Calculated properties

compound	space group	case	theory	result
ordered Cu3TaTe0.125Se3.875	R3m	-	r2SCANh	calculated E_g^SOC 2.30 eV; crystal density 6.23 g/cc; energy above the convex hull of competing phases -1 meV atom⁻¹
Ti5Nb	Cm	-	r²SCAN	volume per atom 17.4 Å³/atom
Ca2ZnN	Cmcm	-	r²SCAN	incompressibility 47 GPa
Pb9Ti7O32	Fmm2	non-spin-polarized	HSE	calculated electronic band gap 2.41 eV